| Formula | Case | Method | Remark | Result |
|---|---|---|---|---|
| surface step Al(CH3)3Cl* + Ir(CO)3* → Ir(CH3)(CO)3* + Al(CH3)2Cl* on the Al/Ir-terminated (110) face of IrAl | - | optB88-vdW//rev-vdW-DF2 | this method puts whole depositions too far uphill | energy of reaction with all species adsorbed separately -0.85 eV |
| bare Mo(110) | reaction Ru(EtCp)2 → C14H17Ru* + H* (by C-H scission; Ru(EtCp)2 = bis(ethylcyclopentadienyl)ruthenium) at a full inhibitor layer of ethanol (bound by EtOH → C2H5O* + ½ H2; 5.9 per nm²), 1.54 nm² cell | optB88-vdW//r2SCAN+rVV10 | not checked against measurements | reaction energy from the separated reactants to the adsorbed products -0.23 eV |
| the reaction Mo(N(CH3)2)(NH2)* → Mo(N(CH3)2)* + NH2* on Mo/N-terminated β-Mo2N(001) | - | RPBE//rev-vdW-DF2 | this method puts whole depositions too far uphill | energy of reaction with all species adsorbed separately 0.94 eV |
| O-covered TiN(111) (1 ML O in the sites the next N layer would occupy), 1/3 of the O carrying H | reaction O-H* + MoOCl4 → O-MoCl4(OH)*, 0.93 nm² cell | r2SCAN+rVV10 | not checked against measurements | reaction energy from the separated reactants to the adsorbed products -1.72 eV |
| dissociation of adsorbed Al(CH3CH(CH2)CH3)2(Cp) into adsorbed Al(CH3CH(CH2)CH3)2 and adsorbed Cp on Al/Rh-terminated RhAl(110) | - | rev-vdW-DF2 | this method puts whole depositions too far uphill | energy of reaction with all species adsorbed separately -0.31 eV |
| HN(CH3)2* → CH3NHCH2* + H* on Cu(111) | - | r2SCAN+rVV10//rev-vdW-DF2 | not checked against measurements | energy of reaction with all species adsorbed separately 0.71 eV |
| reaction SiN(CH3)2* → N(CH3)2* + Si* on Si-terminated PtSi(011) (axes b < a < c) | - | rev-vdW-DF2 | not checked against measurements | energy of reaction with all species adsorbed separately -0.07 eV |
| the reaction AlH(CH3)2F* → AlH(CH3)2* + F* on Al-terminated Al3Ti(110) | - | RPBE//rev-vdW-DF2 | this method puts whole depositions too far uphill | energy of reaction with all species adsorbed separately 0.53 eV |
| Nb(110) at zero adsorbate coverage | etch step HCl(g) → Cl (on 3 Nb) + H (on 3 Nb) (HCl breaking its H-Cl bond), 1.23 nm² cell | RPBE//r2SCAN+rVV10 | not checked against measurements | reaction energy from the separated reactants to the product -2.78 eV |
| CaMgSi2O6 in the amorphous state | reaction Ca-O + H2O → Ca-OH + H-O of one molecule with one Ca-O bond, at one 2.36 Å bond picked as typical, with the attacked Ca bonded to 6 O, and the leaving O to 1 Si, 1 Mg and 1 Ca at angles of 104° and 129° to the bond | PBE0-D3(BJ) on r2SCAN+rVV10 geometries | the same calculation in r2SCAN+rVV10 missed its lab check on reaction energies; a learned potential made the glass; other bonds change too; the search is unsure in glasses with a metal; the attacked bond doesn't fully break | energy of the product minus that of the free molecule plus the empty glass 0.77 eV |
| C6* ring-to-chain transformation on the (211) surface of rhodium | chain-C6: a chain of bare carbon atoms, ring-C6: a ring of bare carbon atoms | RPBE//rev-vdW-DF2 | not checked against measurements | energy of reaction with all species adsorbed separately -1.24 eV |
| Al(Me-amd)(C2H5)2* dissociation into Al(Me-amd)(C2H5)* and C2H5* on Al/Co-terminated CoAl(110) | Me-amd: N,N'-dimethylacetamidinate | optB88-vdW//rev-vdW-DF2 | this method puts whole depositions too far uphill | energy of reaction with all species adsorbed separately -0.35 eV |
| reaction CO* → C* + O* on Si-terminated IrSi(011) (axes b < a < c) | - | RPBE//rev-vdW-DF2 | not checked against measurements | energy of reaction with all species adsorbed separately 1.94 eV |
| pristine AlN(10-10) | etch step *AlBr + HBr(g) → *AlBr-Br + H (on 1 N) (HBr splitting its H-Br bond; once the site has reacted with 1 HBr), 0.93 nm² cell | rev-vdW-DF2//r2SCAN+rVV10 | not checked against measurements; other bonds change too; the product isn't quite the equation's | reaction energy from separated reactants to product -2.91 eV |
| amorphous SiO2 with 4.1 OH per nm² | reaction Mo(MeCp)(CO)2(NO) → Mo(MeCp)(CO)(NO)* + CO (Mo(MeCp)(CO)2(NO) = dicarbonyl(methylcyclopentadienyl)(nitrosyl)molybdenum), 1.45 nm² cell | HSE06-D3(BJ)//r2SCAN+rVV10 | not checked against measurements; one patch of a glass that a learned potential made; the slab has a lower form | reaction energy from the separated reactants to the adsorbed products 0.44 eV; ΔE_rxn (separated reactants → separated products) 0.60 eV; energy cost of desorbing the volatile by-product 0.15 eV |
| hydrogenated amorphous silicon carbonitride (SiCN:H) with 39% H (modelled as Si36N22C28H54) | reaction Si-N + HF → Si-F + H-N of one molecule with one Si-N bond, at one 1.72 Å bond picked as typical, with the attacked Si bonded to 3 N and 1 C, and the leaving N to 1 H and 2 Si at angles of 118° and 128° to the bond | rev-vdW-DF2 on r2SCAN+rVV10 geometries | the same calculation in r2SCAN+rVV10 missed its lab check on reaction energies; the glass is a bond-switching model | energy of the product minus that of the free molecule plus the empty glass -0.32 eV |